| Crystal | Case | Theory | Remark | Electric quadrupole interaction constant C_Q(⁶⁷Zn) [MHz] | EFG asymmetry parameter η |
|---|---|---|---|---|---|
| amorphous InGaZnO4 | Zn atom (bonded to 3 O; to 4 O without the defect; 2.58 Å from the defect) at an O vacancy holding one H (charge +1; as H on metal; the missing O was bonded to 2 In, 1 Ga and 1 Zn; nearest metals Ga at 1.7 Å, In at 2.4 Å, Zn at 2.6 Å, In at 2.8 Å and Zn at 3.2 Å) | r2SCAN | such values missed their lab check; a learned potential made the glass | 49.6 | 0.77 |
| In-Ga-Zn oxide (amorphous, 1:3:6 metal atomic ratio) | Zn atom (bonded to 5 O; 3.86 Å from the defect) at an O vacancy (charge +2; the missing O was bonded to 4 Zn; nearest metals Zn at 2.2 Å, Zn at 2.3 Å, Zn at 2.5 Å, Zn at 2.6 Å and Zn at 2.7 Å) | r2SCAN | such values missed their lab check; a learned potential made the glass | -20.3 | 0.20 |